Calculated properties

When a neutral P interstitial (P_i) in CuAu-ordered GaP0.5As0.5 (P-4m2) (pure-element reservoirs, 32-atom supercell) is calculated with LDA (remark: doubtful: it includes the strain energy of another functional's geometry), the formation energy is 2.96 eV.
When a neutral vacant Ge site (Va_Ge) (site 5 of 11) in Ge11Pb (P3m1) (48-atom host supercell, Ge-rich regime) is calculated with PBE (remark: doubtful: it includes the strain energy of another functional's geometry), the formation energy is 1.73 eV.
We ran r²SCAN on a neutral Te-on-Pt antisite (Te_Pt) in PtSeTe (P3m1) (pure-element reservoirs, 27-atom supercell) (remark: doubtful: it includes the strain energy of another functional's geometry) and found that its formation energy is 2.03 eV.
When a neutral Al vacancy (site 2 of 2) in AlB2As2P (P3m1) (48-atom cell, from the pure elements) is calculated with PBE (remark: doubtful: it includes the strain energy of another functional's geometry), the formation energy is -0.89 eV.
We ran PET-OMat-S (machine-learned potential) on a neutral Al vacancy in MgAl2 (I4/mmm) (27-atom cell, Mg-rich) and found that its formation energy is 0.66 eV.
When a neutral Se-on-S antisite in Hf2SSe3 (P3m1) (under -2% of biaxial strain in the (0001) plane, 24-atom cell, from the pure elements) is calculated with PET-OMAD-S+D3(BJ) (machine-learned potential), the formation energy is 0.63 eV.
We ran PBE on a neutral vacant S site (Va_S) in BaNa2S2 (P-3m1) (pure-element reservoirs, 30-atom supercell) (remark: doubtful: it includes the strain energy of another functional's geometry) and found that its formation energy is 4.33 eV.
We ran PBEsol on a neutral vacant Al site (Va_Al) (3-fold site) in Al2NP (P3m1) (pure-element reservoirs, 36-atom supercell) and found that its formation energy is 2.95 eV.
We ran PBE on a neutral As vacancy (next to 3 Ga and 1 In) in InGa2AlAs4 (P3m1) (32-atom cell, from the pure elements) (remark: doubtful: it includes the strain energy of another functional's geometry) and found that its formation energy is 2.24 eV.
When a neutral Nb-on-Ta antisite in Ta2NbC3 (P-3m1) (24-atom cell, from the pure elements) is calculated with revTPSS (remark: doubtful: it includes the strain energy of another functional's geometry), the formation energy is 0.04 eV.
We ran PBEsol on a neutral vacant Sb site (Va_Sb) (next to 6 Au and 3 Cu) in AuCuSb (Pmm2) (pure-element reservoirs, 24-atom supercell) and found that its formation energy is 0.99 eV.
When a neutral Ge vacancy in GeSiO4 (P21/c) (36-atom cell, from the pure elements) is calculated with PBE, the formation energy is 10.52 eV.
We ran r²SCAN on neutral O in an interstitial position (O_i) in ordered Sn0.5Si2.5N4 (R-3m) (pure-element reservoirs, 28-atom supercell) (remark: doubtful) and found that its formation energy is 0.44 eV.
We ran r²SCAN on a neutral W vacancy in SnWO4 (I41md) (24-atom cell, from the pure elements) and found that its formation energy is 0.74 eV.
We ran PBE on neutral H in an interstitial position (H_i) in Ba2Cu2LaO8Ta (P4/mmm) (pure-element reservoirs, 28-atom supercell) (remark: doubtful: it includes the strain energy of another functional's geometry) and found that its formation energy is 3.24 eV.
We ran PBEsol on a neutral vacant Ti site (Va_Ti) (next to 1 C and 5 N) in CN3Ti4 (Cmmm) (pure-element reservoirs, 32-atom supercell) and found that its formation energy is 4.59 eV.